## Fe<sub>2</sub>Ni<sub>7</sub> [P-31m], neutral V<sub>Fe</sub> center, Ni-rich environment, 27 atoms per supercell
PET-OMat-S (machine-learned potential) results
formation energy: 1.3 eV

## W<sub>3</sub>VS<sub>4</sub>Se<sub>4</sub> [P3m1], neutral Va<sub>W</sub> center (next to 6 Se), 36-atom cell, μ<sub>i</sub> = μ<sub>i</sub>(pure element)
r2SCAN+D3(BJ)-ATM results
formation energy: 5.2 eV

## CaSc2Cu9 [C2/m], neutral Cu-on-Sc antisite, 36-atom cell, from the pure elements
r²SCAN results
formation energy: 0.8 eV

## In<sub>5</sub>AlAs<sub>6</sub> [P31m], neutral V<sub>As</sub> center (site 1 of 3), 36-atom cell, μ<sub>i</sub> = μ<sub>i</sub>(pure element)
LDA results
remark: doubtful: it includes the strain energy of another functional's geometry
formation energy: 2.9 eV

## ScRhGa5 [P4/mmm], neutral Rh vacancy, 28-atom cell, from the pure elements
OFR2 results
remark: doubtful: it includes the strain energy of another functional's geometry
formation energy: 2.2 eV

## Ag<sub>2</sub>SnTe<sub>3</sub> [Cc], neutral V<sub>Sn</sub> center, 36-atom cell, μ<sub>i</sub> = μ<sub>i</sub>(pure element)
r²SCAN results
remark: doubtful: it includes the strain energy of another functional's geometry
formation energy: 1.8 eV

## Hf3Rh2CuGaAl2 [Cm], neutral Hf vacancy (site 2 of 2), 27-atom cell, from the pure elements
HSE06 results
remark: doubtful: it includes the strain energy of another functional's geometry
formation energy: 3.8 eV

## MgCd<sub>4</sub>Zn<sub>3</sub>O<sub>8</sub> [P3m1], neutral O<sub>i</sub> center, 48-atom cell, μ<sub>i</sub> = μ<sub>i</sub>(pure element)
r²SCAN results
formation energy: 1.0 eV